Calculated properties

VMg2CaF8 (Cmmm)
functional: r2SCAN+U
bulk modulus: 96 GPa